Relaxed structures from a DFT study of CH3CH(CH3)NCHCHNC(CH3)CH3 adsorbed on Al-terminated Ni2Al3(10-11)

They can include metastable forms and reference structures, such as a clean host or a free molecule. Learned potentials proposed many of the starting structures, and made any amorphous part.

A slab (Al96C8H15N2Ni48), relaxed in rev-vdW-DF2 with the first 80 atoms held:
169
Lattice="14.4624 0 0 -5.5086 13.3723 0 0 0 25" pbc="T T F"
Al 3.022 0.398 6
Al 11.372 2.069 6
Al 5.26 3.741 6
Al -0.852 5.412 6
Al 7.498 7.084 6
Al 1.386 8.755 6
Al 9.737 10.427 6
Al 3.625 12.099 6
Al 5.679 1.039 6.107
Al 8.526 1.554 6.054
Al -0.432 2.711 6.107
Al 2.414 3.226 6.054
Al 7.918 4.382 6.107
Al 10.764 4.897 6.054
Al 1.806 6.054 6.107
Al 4.652 6.569 6.054
Al 10.156 7.725 6.107
Al -1.46 8.24 6.054
Al 4.044 9.397 6.107
Al 6.891 9.912 6.054
Al -2.068 11.068 6.107
Al 0.779 11.583 6.054
Al 6.283 12.74 6.107
Al -5.333 13.255 6.054
Ni 1.365 1.507 7.418
Ni 9.716 3.178 7.418
Ni 3.604 4.85 7.418
Ni -2.508 6.521 7.418
Ni 5.842 8.193 7.418
Ni -0.27 9.864 7.418
Ni 8.081 11.536 7.418
Ni 1.969 13.207 7.418
Ni 10.133 0.478 7.528
Ni 4.022 2.149 7.528
Ni 12.372 3.821 7.528
Ni 6.26 5.492 7.528
Ni 0.148 7.164 7.528
Ni 8.498 8.835 7.528
Ni 2.386 10.507 7.528
Ni -3.725 12.178 7.528
Al 5.819 0.945 8.839
Al -0.292 2.617 8.839
Al 8.058 4.288 8.839
Al 1.946 5.96 8.839
Al 10.296 7.631 8.839
Al 4.184 9.303 8.839
Al -1.928 10.974 8.839
Al 6.423 12.646 8.839
Al 2.973 0.43 8.892
Al 8.477 1.587 8.946
Al 11.324 2.102 8.892
Al 2.365 3.258 8.946
Al 5.212 3.773 8.892
Al 10.716 4.929 8.946
Al -0.9 5.445 8.892
Al 4.604 6.601 8.946
Al 7.45 7.116 8.892
Al -1.508 8.273 8.946
Al 1.338 8.788 8.892
Al 6.843 9.944 8.946
Al 9.689 10.459 8.892
Al 0.73 11.616 8.946
Al 3.577 12.131 8.892
Al -5.381 13.287 8.946
Ni 10.275 0.383 10.257
Ni 4.163 2.054 10.257
Ni 12.514 3.726 10.257
Ni 6.402 5.397 10.257
Ni 0.29 7.069 10.257
Ni 8.64 8.74 10.257
Ni 2.529 10.412 10.257
Ni -3.583 12.083 10.257
Ni 12.932 1.025 10.366
Ni 6.82 2.696 10.366
Ni 0.708 4.368 10.366
Ni 9.058 6.04 10.366
Ni 2.946 7.711 10.366
Ni -3.166 9.383 10.366
Ni 5.185 11.054 10.366
Ni -0.927 12.726 10.366
Al 2.475 3.167 11.65
Al 6.972 9.874 11.638
Al -5.249 13.195 11.643
Al 8.621 1.5 11.662
Al 11.28 2.12 11.734
Al -0.33 2.644 11.736
Al 5.133 3.809 11.709
Al 10.851 4.806 11.705
Al 1.91 5.972 11.705
Al 4.742 6.52 11.684
Al 7.417 7.174 11.748
Al 10.304 7.618 11.687
Al -1.386 8.189 11.658
Al 4.161 9.331 11.716
Al -1.951 11.007 11.743
Al 0.859 11.552 11.651
Al 6.395 12.659 11.726
Al 2.937 0.44 11.792
Al 5.762 0.983 11.778
Al 7.991 4.335 11.781
Al -0.95 5.478 11.784
Al 1.289 8.832 11.768
Al 9.659 10.472 11.8
Al 3.538 12.155 11.759
Ni 6.986 2.605 13.101
Ni 3.057 7.633 13.146
Ni 13.126 0.9 13.179
Ni 9.647 3.22 13.219
Ni 0.877 4.238 13.236
Ni 9.197 5.896 13.164
Ni -2.994 9.262 13.227
Ni 5.397 10.919 13.23
Ni 1.319 1.576 13.272
Ni 3.501 4.953 13.263
Ni 5.732 8.227 13.28
Ni -0.366 9.918 13.287
Ni 8.005 11.581 13.301
Ni -0.708 12.649 13.289
Ni 1.909 13.277 13.252
Ni -2.663 6.543 13.354
Al 5.463 4.005 14.313
Al 9.875 7.82 14.345
Al 11.411 2.122 14.395
Al 2.806 3.058 14.419
Al 7.294 6.685 14.363
Al -1.183 8.003 14.416
Al 7.285 9.57 14.367
Al 1.083 11.411 14.407
Al 3.679 12.13 14.443
Al -5.028 13.093 14.418
Al 3.122 0.456 14.507
Al 8.755 1.422 14.508
Al -0.436 2.678 14.525
Al -0.97 5.271 14.479
Al 1.645 6.126 14.45
Al 1.385 8.763 14.493
Al 3.962 9.459 14.471
Al 9.786 10.454 14.528
Al -2.116 11.138 14.501
Al 6.235 12.811 14.482
Al 4.652 6.552 14.572
Al 5.81 1.174 14.706
Al 10.768 4.779 14.69
Al 8.129 4.025 14.978
N 8.052 2.276 16.154
N 9.618 4.612 16.342
H 9.27 6.665 16.453
C 6.737 1.608 16.554
H 5.718 3.529 16.905
H 2.171 13.014 16.855
C 9.07 2.384 17.13
C 9.868 3.469 17.173
C 9.471 5.851 17.181
H 11.622 6.219 17.253
C 6.982 0.331 17.36
C 5.934 2.576 17.424
H 7.341 5.575 17.539
H 0.523 13.165 17.508
H 4.967 2.134 17.712
H 9.266 1.534 17.792
H 10.707 3.511 17.872
C 10.752 6.217 17.93
C 8.263 5.769 18.11
H 6.488 2.829 18.349
H 7.389 0.54 18.368
H 10.654 7.226 18.358
H 8.136 6.72 18.649
H 8.386 4.964 18.85
H 10.958 5.524 18.759

A slab (Al96C8H15N2Ni48), relaxed in rev-vdW-DF2 with the first 80 atoms held:
169
Lattice="14.4624 0 0 -5.5086 13.3723 0 0 0 25" pbc="T T F"
Al 3.022 0.398 6
Al 11.372 2.069 6
Al 5.26 3.741 6
Al -0.852 5.412 6
Al 7.498 7.084 6
Al 1.386 8.755 6
Al 9.737 10.427 6
Al 3.625 12.099 6
Al 5.679 1.039 6.107
Al 8.526 1.554 6.054
Al -0.432 2.711 6.107
Al 2.414 3.226 6.054
Al 7.918 4.382 6.107
Al 10.764 4.897 6.054
Al 1.806 6.054 6.107
Al 4.652 6.569 6.054
Al 10.156 7.725 6.107
Al -1.46 8.24 6.054
Al 4.044 9.397 6.107
Al 6.891 9.912 6.054
Al -2.068 11.068 6.107
Al 0.779 11.583 6.054
Al 6.283 12.74 6.107
Al -5.333 13.255 6.054
Ni 1.365 1.507 7.418
Ni 9.716 3.178 7.418
Ni 3.604 4.85 7.418
Ni -2.508 6.521 7.418
Ni 5.842 8.193 7.418
Ni -0.27 9.864 7.418
Ni 8.081 11.536 7.418
Ni 1.969 13.207 7.418
Ni 10.133 0.478 7.528
Ni 4.022 2.149 7.528
Ni 12.372 3.821 7.528
Ni 6.26 5.492 7.528
Ni 0.148 7.164 7.528
Ni 8.498 8.835 7.528
Ni 2.386 10.507 7.528
Ni -3.725 12.178 7.528
Al 5.819 0.945 8.839
Al -0.292 2.617 8.839
Al 8.058 4.288 8.839
Al 1.946 5.96 8.839
Al 10.296 7.631 8.839
Al 4.184 9.303 8.839
Al -1.928 10.974 8.839
Al 6.423 12.646 8.839
Al 2.973 0.43 8.892
Al 8.477 1.587 8.946
Al 11.324 2.102 8.892
Al 2.365 3.258 8.946
Al 5.212 3.773 8.892
Al 10.716 4.929 8.946
Al -0.9 5.445 8.892
Al 4.604 6.601 8.946
Al 7.45 7.116 8.892
Al -1.508 8.273 8.946
Al 1.338 8.788 8.892
Al 6.843 9.944 8.946
Al 9.689 10.459 8.892
Al 0.73 11.616 8.946
Al 3.577 12.131 8.892
Al -5.381 13.287 8.946
Ni 10.275 0.383 10.257
Ni 4.163 2.054 10.257
Ni 12.514 3.726 10.257
Ni 6.402 5.397 10.257
Ni 0.29 7.069 10.257
Ni 8.64 8.74 10.257
Ni 2.529 10.412 10.257
Ni -3.583 12.083 10.257
Ni 12.932 1.025 10.366
Ni 6.82 2.696 10.366
Ni 0.708 4.368 10.366
Ni 9.058 6.04 10.366
Ni 2.946 7.711 10.366
Ni -3.166 9.383 10.366
Ni 5.185 11.054 10.366
Ni -0.927 12.726 10.366
Al 8.607 1.521 11.641
Al 2.496 3.164 11.628
Al 6.971 9.872 11.635
Al 0.868 11.53 11.649
Al 5.804 0.969 11.726
Al -0.333 2.642 11.732
Al 10.842 4.83 11.676
Al 1.929 5.974 11.694
Al 4.733 6.513 11.66
Al 7.394 7.173 11.722
Al 10.283 7.64 11.711
Al -1.386 8.171 11.656
Al 4.146 9.329 11.714
Al -1.946 10.986 11.722
Al 6.402 12.664 11.717
Al -5.243 13.195 11.652
Al 2.957 0.442 11.774
Al 11.273 2.127 11.755
Al 5.161 3.792 11.764
Al 7.998 4.315 11.761
Al -0.944 5.47 11.782
Al 1.297 8.809 11.784
Al 9.658 10.475 11.778
Al 3.546 12.167 11.782
Ni 13.124 0.926 13.217
Ni 9.653 3.252 13.225
Ni 0.879 4.24 13.163
Ni 3.517 4.927 13.25
Ni 9.159 5.943 13.154
Ni 3.092 7.593 13.207
Ni 5.725 8.267 13.249
Ni -2.979 9.26 13.212
Ni 5.368 10.939 13.21
Ni -0.729 12.603 13.209
Ni 1.345 1.528 13.253
Ni 7.005 2.6 13.251
Ni -2.61 6.535 13.322
Ni -0.356 9.897 13.296
Ni 8.009 11.576 13.266
Ni 1.897 13.269 13.289
Al 8.84 1.399 14.391
Al 2.735 3.049 14.393
Al 1.64 6.088 14.428
Al 7.428 7.018 14.376
Al 10.032 7.786 14.431
Al -1.167 7.977 14.429
Al 7.187 9.695 14.403
Al 1.063 11.396 14.427
Al 3.056 0.362 14.498
Al 5.606 1.12 14.477
Al 11.418 2.109 14.479
Al -0.28 2.646 14.512
Al 5.324 3.825 14.454
Al -0.97 5.222 14.516
Al 4.841 6.443 14.479
Al 1.4 8.742 14.513
Al 3.962 9.453 14.473
Al 9.77 10.427 14.49
Al -2.111 11.099 14.486
Al 3.663 12.107 14.504
Al 6.243 12.791 14.471
Al -5.09 13.085 14.45
Al 10.734 4.902 14.595
Al 7.992 4.344 14.72
N -1.048 3.72 15.979
C 12.228 2.899 16.341
N 10.248 4.367 16.409
C 8.783 4.456 16.687
H 0.687 4.598 16.712
H 12.555 2.016 16.91
C 10.974 3.38 16.887
H 8.935 6.635 16.882
H 8.406 2.313 17.057
C -0.193 4.095 17.163
H 0.777 2.137 17.277
C 8.503 5.77 17.411
C 8.239 3.303 17.521
H 7.419 5.943 17.51
H -1.229 5.983 17.493
H 10.513 2.692 17.608
H 7.151 3.428 17.633
C 0.32 2.887 17.946
C -0.901 5.101 18.065
H 8.944 5.756 18.427
H -0.478 2.397 18.523
H 8.671 3.27 18.541
H -1.787 4.651 18.539
H 1.092 3.212 18.659
H -0.223 5.441 18.861

A slab (Al96C8H15N2Ni48), relaxed in rev-vdW-DF2 with the first 80 atoms held:
169
Lattice="14.4624 0 0 -5.5086 13.3723 0 0 0 25" pbc="T T F"
Al 3.022 0.398 6
Al 11.372 2.069 6
Al 5.26 3.741 6
Al -0.852 5.412 6
Al 7.498 7.084 6
Al 1.386 8.755 6
Al 9.737 10.427 6
Al 3.625 12.099 6
Al 5.679 1.039 6.107
Al 8.526 1.554 6.054
Al -0.432 2.711 6.107
Al 2.414 3.226 6.054
Al 7.918 4.382 6.107
Al 10.764 4.897 6.054
Al 1.806 6.054 6.107
Al 4.652 6.569 6.054
Al 10.156 7.725 6.107
Al -1.46 8.24 6.054
Al 4.044 9.397 6.107
Al 6.891 9.912 6.054
Al -2.068 11.068 6.107
Al 0.779 11.583 6.054
Al 6.283 12.74 6.107
Al -5.333 13.255 6.054
Ni 1.365 1.507 7.418
Ni 9.716 3.178 7.418
Ni 3.604 4.85 7.418
Ni -2.508 6.521 7.418
Ni 5.842 8.193 7.418
Ni -0.27 9.864 7.418
Ni 8.081 11.536 7.418
Ni 1.969 13.207 7.418
Ni 10.133 0.478 7.528
Ni 4.022 2.149 7.528
Ni 12.372 3.821 7.528
Ni 6.26 5.492 7.528
Ni 0.148 7.164 7.528
Ni 8.498 8.835 7.528
Ni 2.386 10.507 7.528
Ni -3.725 12.178 7.528
Al 5.819 0.945 8.839
Al -0.292 2.617 8.839
Al 8.058 4.288 8.839
Al 1.946 5.96 8.839
Al 10.296 7.631 8.839
Al 4.184 9.303 8.839
Al -1.928 10.974 8.839
Al 6.423 12.646 8.839
Al 2.973 0.43 8.892
Al 8.477 1.587 8.946
Al 11.324 2.102 8.892
Al 2.365 3.258 8.946
Al 5.212 3.773 8.892
Al 10.716 4.929 8.946
Al -0.9 5.445 8.892
Al 4.604 6.601 8.946
Al 7.45 7.116 8.892
Al -1.508 8.273 8.946
Al 1.338 8.788 8.892
Al 6.843 9.944 8.946
Al 9.689 10.459 8.892
Al 0.73 11.616 8.946
Al 3.577 12.131 8.892
Al -5.381 13.287 8.946
Ni 10.275 0.383 10.257
Ni 4.163 2.054 10.257
Ni 12.514 3.726 10.257
Ni 6.402 5.397 10.257
Ni 0.29 7.069 10.257
Ni 8.64 8.74 10.257
Ni 2.529 10.412 10.257
Ni -3.583 12.083 10.257
Ni 12.932 1.025 10.366
Ni 6.82 2.696 10.366
Ni 0.708 4.368 10.366
Ni 9.058 6.04 10.366
Ni 2.946 7.711 10.366
Ni -3.166 9.383 10.366
Ni 5.185 11.054 10.366
Ni -0.927 12.726 10.366
Al 8.596 1.497 11.644
Al -1.386 8.188 11.643
Al 0.863 11.538 11.642
Al 2.927 0.463 11.738
Al 5.781 0.977 11.726
Al 11.259 2.132 11.734
Al -0.327 2.618 11.707
Al 2.511 3.151 11.685
Al 8.042 4.305 11.705
Al 10.858 4.857 11.669
Al 1.915 5.978 11.723
Al 4.728 6.517 11.65
Al 10.275 7.649 11.73
Al 4.144 9.316 11.74
Al 6.975 9.856 11.653
Al -1.968 11.002 11.718
Al 6.418 12.648 11.695
Al -5.222 13.189 11.721
Al 5.178 3.813 11.764
Al -0.93 5.482 11.809
Al 7.417 7.134 11.786
Al 1.3 8.825 11.766
Al 9.646 10.477 11.782
Al 3.548 12.156 11.78
Ni 0.834 4.237 13.092
Ni 13.083 0.916 13.173
Ni 1.277 1.567 13.232
Ni 6.989 2.573 13.206
Ni 9.236 5.926 13.237
Ni 3.126 7.578 13.246
Ni -2.968 9.275 13.219
Ni -0.363 9.948 13.238
Ni 5.355 10.917 13.197
Ni -0.759 12.633 13.171
Ni 9.611 3.26 13.271
Ni 3.504 4.895 13.265
Ni -2.583 6.578 13.305
Ni 5.774 8.245 13.292
Ni 8.016 11.636 13.321
Ni 1.893 13.257 13.273
Al 3.009 0.465 14.4
Al 8.809 1.366 14.419
Al 11.372 2.092 14.392
Al 7.767 4.448 14.446
Al 4.955 6.331 14.412
Al -1.116 8.025 14.388
Al 7.2 9.752 14.423
Al 0.994 11.426 14.438
Al 6.159 12.804 14.403
Al 5.645 1.034 14.511
Al 5.17 3.626 14.456
Al 11.056 4.724 14.463
Al 1.736 6.064 14.505
Al 7.532 7.097 14.506
Al 10.096 7.82 14.48
Al 1.405 8.77 14.458
Al 4.005 9.41 14.519
Al 9.81 10.54 14.477
Al -2.097 11.149 14.495
Al 3.615 12.046 14.489
Al -0.47 2.664 14.56
Al 2.455 3.209 14.614
Al -0.774 5.297 14.605
Al -5.25 13.255 14.743
N 0.761 5.33 16.085
N 0.11 2.153 16.381
C 1.586 4.142 16.428
C 0 0.692 16.674
H 12.274 0.884 16.75
C 1.11 2.857 16.871
H -0.097 7.036 16.876
H 2.454 4.447 17.028
H 2.102 0.277 17.22
C 13.101 0.425 17.315
C 0.432 6.156 17.293
H 2.37 7.16 17.343
H 7.394 12.715 17.393
C 1.078 0.16 17.614
H 1.797 2.363 17.571
H -1.418 5.069 17.678
H -4.592 12.454 17.76
C 1.659 6.683 18.038
C -0.527 5.419 18.225
H 13.061 0.85 18.338
H 1.036 0.638 18.613
H 2.185 5.89 18.59
H -0.043 4.541 18.681
H 1.347 7.443 18.77
H -0.858 6.084 19.037

A slab (Al96C8H15N2Ni48), relaxed in rev-vdW-DF2 with the first 80 atoms held:
169
Lattice="14.4624 0 0 -5.5086 13.3723 0 0 0 25" pbc="T T F"
Al 3.022 0.398 6
Al 11.372 2.069 6
Al 5.26 3.741 6
Al -0.852 5.412 6
Al 7.498 7.084 6
Al 1.386 8.755 6
Al 9.737 10.427 6
Al 3.625 12.099 6
Al 5.679 1.039 6.107
Al 8.526 1.554 6.054
Al -0.432 2.711 6.107
Al 2.414 3.226 6.054
Al 7.918 4.382 6.107
Al 10.764 4.897 6.054
Al 1.806 6.054 6.107
Al 4.652 6.569 6.054
Al 10.156 7.725 6.107
Al -1.46 8.24 6.054
Al 4.044 9.397 6.107
Al 6.891 9.912 6.054
Al -2.068 11.068 6.107
Al 0.779 11.583 6.054
Al 6.283 12.74 6.107
Al -5.333 13.255 6.054
Ni 1.365 1.507 7.418
Ni 9.716 3.178 7.418
Ni 3.604 4.85 7.418
Ni -2.508 6.521 7.418
Ni 5.842 8.193 7.418
Ni -0.27 9.864 7.418
Ni 8.081 11.536 7.418
Ni 1.969 13.207 7.418
Ni 10.133 0.478 7.528
Ni 4.022 2.149 7.528
Ni 12.372 3.821 7.528
Ni 6.26 5.492 7.528
Ni 0.148 7.164 7.528
Ni 8.498 8.835 7.528
Ni 2.386 10.507 7.528
Ni -3.725 12.178 7.528
Al 5.819 0.945 8.839
Al -0.292 2.617 8.839
Al 8.058 4.288 8.839
Al 1.946 5.96 8.839
Al 10.296 7.631 8.839
Al 4.184 9.303 8.839
Al -1.928 10.974 8.839
Al 6.423 12.646 8.839
Al 2.973 0.43 8.892
Al 8.477 1.587 8.946
Al 11.324 2.102 8.892
Al 2.365 3.258 8.946
Al 5.212 3.773 8.892
Al 10.716 4.929 8.946
Al -0.9 5.445 8.892
Al 4.604 6.601 8.946
Al 7.45 7.116 8.892
Al -1.508 8.273 8.946
Al 1.338 8.788 8.892
Al 6.843 9.944 8.946
Al 9.689 10.459 8.892
Al 0.73 11.616 8.946
Al 3.577 12.131 8.892
Al -5.381 13.287 8.946
Ni 10.275 0.383 10.257
Ni 4.163 2.054 10.257
Ni 12.514 3.726 10.257
Ni 6.402 5.397 10.257
Ni 0.29 7.069 10.257
Ni 8.64 8.74 10.257
Ni 2.529 10.412 10.257
Ni -3.583 12.083 10.257
Ni 12.932 1.025 10.366
Ni 6.82 2.696 10.366
Ni 0.708 4.368 10.366
Ni 9.058 6.04 10.366
Ni 2.946 7.711 10.366
Ni -3.166 9.383 10.366
Ni 5.185 11.054 10.366
Ni -0.927 12.726 10.366
Al 2.486 3.171 11.642
Al 10.84 4.84 11.637
Al -1.38 8.176 11.643
Al 0.841 11.524 11.63
Al -5.259 13.201 11.647
Al 5.796 0.955 11.696
Al 8.618 1.504 11.666
Al -0.313 2.624 11.719
Al 8.012 4.329 11.749
Al 1.9 5.979 11.733
Al 4.729 6.508 11.669
Al 7.379 7.172 11.71
Al 4.197 9.308 11.701
Al 7.005 9.874 11.717
Al 9.64 10.496 11.727
Al -1.963 10.997 11.727
Al 3.504 12.157 11.717
Al 6.377 12.68 11.749
Al 2.932 0.452 11.784
Al 11.298 2.133 11.775
Al 5.166 3.793 11.773
Al -0.935 5.456 11.78
Al 10.243 7.654 11.756
Al 1.307 8.817 11.774
Ni 13.081 0.894 13.234
Ni 6.965 2.598 13.171
Ni 0.906 4.23 13.235
Ni 9.258 5.902 13.239
Ni 3.101 7.615 13.169
Ni -3.017 9.243 13.19
Ni 5.352 10.967 13.168
Ni 8.011 11.582 13.2
Ni -0.742 12.6 13.215
Ni 1.277 1.566 13.294
Ni 9.638 3.202 13.256
Ni 3.53 4.921 13.279
Ni -2.573 6.544 13.284
Ni -0.332 9.916 13.253
Ni 1.856 13.293 13.261
Ni 5.815 8.358 13.42
Al 7.447 6.979 14.345
Al 3.716 12.26 14.349
Al 5.517 1.157 14.427
Al 2.788 2.988 14.396
Al 11.108 4.619 14.403
Al -1.234 8.093 14.421
Al 3.878 9.537 14.393
Al 9.795 10.492 14.392
Al 1.145 11.364 14.381
Al -5.147 13.098 14.437
Al 2.978 0.29 14.497
Al 8.641 1.468 14.516
Al 11.287 1.885 14.472
Al -0.586 2.773 14.451
Al 5.355 3.867 14.48
Al -0.789 5.431 14.495
Al 1.785 6.078 14.511
Al 4.817 6.503 14.478
Al 1.366 8.698 14.497
Al -2.066 11.049 14.492
Al 7.951 4.36 14.552
Al 10.196 7.656 14.59
Al 6.388 12.605 14.675
Al 7.103 9.952 14.836
N 8.887 9.749 15.989
N 6.611 11.377 16.282
C 9.574 8.452 16.406
H 4.554 11.097 16.499
H 7.655 7.411 16.75
H -2.943 9.428 16.766
C 8.853 10.786 16.956
C 7.791 11.608 17.055
C 10.829 8.714 17.248
C 5.419 11.2 17.185
C 8.619 7.615 17.255
H 5.628 9.035 17.328
H -3.085 7.77 17.4
H 9.064 6.639 17.508
H 5.153 13.344 17.479
H 9.749 10.976 17.554
H 7.805 12.449 17.754
C 5.52 9.909 17.992
C 5.152 12.415 18.071
H 8.373 8.137 18.201
H 10.588 9.107 18.254
H 4.162 12.315 18.54
H 4.61 9.765 18.594
H 6.385 9.933 18.673
H 5.892 12.508 18.879
